First-principles data

orthorhombic MgCl2 (magnesium chloride) (Ibam, No. 72) by GGA-PBEsol => hole mass (harmonic mean over directions) 1.185 m_e